First-principles data

Formula & Symmetry & Functional & Remark & Result \\
\hline
Ti7Cl16 & Pnnm & rev-vdW-DF2 & not checked against measurements; open d shells are described poorly without a U & harmonic-phonon reaction free energy for formation from solid Ti and Cl2 gas (200 °C, 1 bar) -1.446 eV per atom; harmonic-phonon reaction free energy for formation from solid Ti and Cl2 gas (300 °C, 1 bar) -1.388 eV per atom; harmonic-phonon reaction free energy for formation from solid Ti and Cl2 gas (400 °C, 1 bar) -1.331 eV per atom \\
tantalum pentabromide (TaBr5) & Pnma & optB88-vdW//rev-vdW-DF2 & not checked against measurements & harmonic-phonon reaction free energy for formation from solid Ta and Br2 gas (200 °C, 1 bar) -0.938 eV per atom; harmonic-phonon reaction free energy for formation from solid Ta and Br2 gas (300 °C, 1 bar) -0.875 eV per atom; harmonic-phonon reaction free energy for formation from solid Ta and Br2 gas (400 °C, 1 bar) -0.813 eV per atom \\
Nb3P & P42/n & r2SCAN+rVV10//rev-vdW-DF2 & not checked against measurements & harmonic Gibbs free energy of formation at 200 °C from solid Nb and black phosphorus -0.716 eV per atom; harmonic Gibbs free energy of formation at 300 °C from solid Nb and black phosphorus -0.710 eV per atom; harmonic Gibbs free energy of formation at 400 °C from solid Nb and black phosphorus -0.705 eV per atom \\
vanadium pentachloride (VCl5) & P-1 & RPBE//rev-vdW-DF2 & not checked against measurements; has imaginary modes & harmonic-phonon reaction free energy for formation from solid V and Cl2 gas (200 °C, 1 bar) -0.568 eV per atom; harmonic-phonon reaction free energy for formation from solid V and Cl2 gas (300 °C, 1 bar) -0.504 eV per atom; harmonic-phonon reaction free energy for formation from solid V and Cl2 gas (400 °C, 1 bar) -0.442 eV per atom \\
tungsten oxide tetrafluoride (WOF4) & I4 & rev-vdW-DF2 & not checked against measurements; has imaginary modes & Gibbs free energy of formation at 200 °C in the harmonic approximation, from solid W, O2 gas at 1 bar and F2 gas at 1 bar -2.355 eV per atom; Gibbs free energy of formation at 300 °C in the harmonic approximation, from solid W, O2 gas at 1 bar and F2 gas at 1 bar -2.290 eV per atom; Gibbs free energy of formation at 400 °C in the harmonic approximation, from solid W, O2 gas at 1 bar and F2 gas at 1 bar -2.227 eV per atom \\
VF4 & P21/c & optB88-vdW//rev-vdW-DF2 & not checked against measurements; has imaginary modes; open d shells are described poorly without a U & harmonic-phonon reaction free energy for formation from solid V and F2 gas (200 °C, 1 bar) -2.647 eV per atom; harmonic-phonon reaction free energy for formation from solid V and F2 gas (300 °C, 1 bar) -2.584 eV per atom; harmonic-phonon reaction free energy for formation from solid V and F2 gas (400 °C, 1 bar) -2.521 eV per atom \\
tungsten oxytrichloride (WOCl3) & P4_2/mnm & rev-vdW-DF2 & not checked against measurements; has imaginary modes & Gibbs free energy of formation at 200 °C in the harmonic approximation, from solid W, O2 gas at 1 bar and Cl2 gas at 1 bar -1.079 eV per atom; Gibbs free energy of formation at 300 °C in the harmonic approximation, from solid W, O2 gas at 1 bar and Cl2 gas at 1 bar -1.015 eV per atom; Gibbs free energy of formation at 400 °C in the harmonic approximation, from solid W, O2 gas at 1 bar and Cl2 gas at 1 bar -0.951 eV per atom \\
B31 nickel monosilicide & - & RPBE//rev-vdW-DF2 & not checked against measurements & ΔGf(200 °C), harmonic approximation -0.470 eV per atom; ΔGf(300 °C), harmonic approximation -0.470 eV per atom; ΔGf(400 °C), harmonic approximation -0.471 eV per atom \\
Pt3Si & C2/m & r2SCAN+rVV10//rev-vdW-DF2 & not checked against measurements & ΔGf(200 °C), harmonic approximation -0.530 eV per atom; ΔGf(300 °C), harmonic approximation -0.531 eV per atom; ΔGf(400 °C), harmonic approximation -0.532 eV per atom \\
CrB-type vanadium monoboride & - & rev-vdW-DF2 & not checked against measurements & ΔGf(200 °C), harmonic approximation -0.825 eV per atom; ΔGf(300 °C), harmonic approximation -0.818 eV per atom; ΔGf(400 °C), harmonic approximation -0.812 eV per atom \\
MnP-type iridium monosilicide & Pnma & optB88-vdW//rev-vdW-DF2 & not checked against measurements; has imaginary modes & ΔGf(200 °C), harmonic approximation -0.613 eV per atom; ΔGf(300 °C), harmonic approximation -0.615 eV per atom; ΔGf(400 °C), harmonic approximation -0.617 eV per atom \\
zirconium diphosphide (ZrP2) & Pnma & optB88-vdW//rev-vdW-DF2 & not checked against measurements & harmonic Gibbs free energy of formation at 200 °C from solid Zr and black phosphorus -0.998 eV per atom; harmonic Gibbs free energy of formation at 300 °C from solid Zr and black phosphorus -0.993 eV per atom; harmonic Gibbs free energy of formation at 400 °C from solid Zr and black phosphorus -0.988 eV per atom \\
NbZn16 & Cmcm & rev-vdW-DF2 & not checked against measurements & ΔGf(200 °C), harmonic approximation -0.025 eV per atom; ΔGf(300 °C), harmonic approximation -0.022 eV per atom; ΔGf(400 °C), harmonic approximation -0.020 eV per atom \\
epsilon-dititanium nitride & P4_2/mnm & r2SCAN+rVV10//rev-vdW-DF2 & not checked against measurements & harmonic-phonon reaction free energy for formation from solid Ti and N2 gas (200 °C, 1 bar) -1.346 eV per atom; harmonic-phonon reaction free energy for formation from solid Ti and N2 gas (300 °C, 1 bar) -1.310 eV per atom; harmonic-phonon reaction free energy for formation from solid Ti and N2 gas (400 °C, 1 bar) -1.274 eV per atom \\
fluorite-type niobium dihydride & - & RPBE//rev-vdW-DF2 & not checked against measurements & harmonic-phonon reaction free energy for formation from solid Nb and H2 gas (200 °C, 1 bar) 0.100 eV per atom; harmonic-phonon reaction free energy for formation from solid Nb and H2 gas (300 °C, 1 bar) 0.149 eV per atom; harmonic-phonon reaction free energy for formation from solid Nb and H2 gas (400 °C, 1 bar) 0.199 eV per atom \\
Rh3Si4 & Pnma & RPBE//rev-vdW-DF2 & not checked against measurements & ΔGf(200 °C), harmonic approximation -0.689 eV per atom; ΔGf(300 °C), harmonic approximation -0.689 eV per atom; ΔGf(400 °C), harmonic approximation -0.689 eV per atom \\
PdAl2 & Fm-3m & optB88-vdW//rev-vdW-DF2 & not checked against measurements; counts from a falsely ferromagnetic state of an element & ΔGf(200 °C), harmonic approximation -0.659 eV per atom; ΔGf(300 °C), harmonic approximation -0.657 eV per atom; ΔGf(400 °C), harmonic approximation -0.655 eV per atom \\
cubic ruthenium(VIII) oxide & - & optB88-vdW//rev-vdW-DF2 & not checked against measurements & harmonic-phonon reaction free energy for formation from solid Ru and O2 gas (200 °C, 1 bar) -0.505 eV per atom; harmonic-phonon reaction free energy for formation from solid Ru and O2 gas (300 °C, 1 bar) -0.444 eV per atom; harmonic-phonon reaction free energy for formation from solid Ru and O2 gas (400 °C, 1 bar) -0.384 eV per atom \\
TaH2 & Fm-3m & r2SCAN+rVV10//rev-vdW-DF2 & not checked against measurements & harmonic-phonon reaction free energy for formation from solid Ta and H2 gas (200 °C, 1 bar) 0.116 eV per atom; harmonic-phonon reaction free energy for formation from solid Ta and H2 gas (300 °C, 1 bar) 0.163 eV per atom; harmonic-phonon reaction free energy for formation from solid Ta and H2 gas (400 °C, 1 bar) 0.210 eV per atom \\
Nb5B6 & Cmmm & rev-vdW-DF2 & not checked against measurements & ΔGf(200 °C), harmonic approximation -0.783 eV per atom; ΔGf(300 °C), harmonic approximation -0.779 eV per atom; ΔGf(400 °C), harmonic approximation -0.775 eV per atom \\
cubic nickel diphosphide & Pa-3 & RPBE//rev-vdW-DF2 & not checked against measurements & harmonic Gibbs free energy of formation at 200 °C from solid Ni and black phosphorus -0.345 eV per atom; harmonic Gibbs free energy of formation at 300 °C from solid Ni and black phosphorus -0.339 eV per atom; harmonic Gibbs free energy of formation at 400 °C from solid Ni and black phosphorus -0.334 eV per atom \\
Sc2C3 & I-43d & r2SCAN+rVV10//rev-vdW-DF2 & not checked against measurements; has imaginary modes; counts from a magnetic state of an element, which rev-vdW-DF2 finds nonmagnetic & ΔGf(200 °C), harmonic approximation -0.475 eV per atom; ΔGf(300 °C), harmonic approximation -0.481 eV per atom; ΔGf(400 °C), harmonic approximation -0.488 eV per atom \\
Zr3Al & Pm-3m & r2SCAN+rVV10//rev-vdW-DF2 & not checked against measurements & ΔGf(200 °C), harmonic approximation -0.308 eV per atom; ΔGf(300 °C), harmonic approximation -0.305 eV per atom; ΔGf(400 °C), harmonic approximation -0.302 eV per atom \\
Ni5Al3 & Cmmm & optB88-vdW//rev-vdW-DF2 & not checked against measurements & ΔGf(200 °C), harmonic approximation -0.561 eV per atom; ΔGf(300 °C), harmonic approximation -0.559 eV per atom; ΔGf(400 °C), harmonic approximation -0.557 eV per atom \\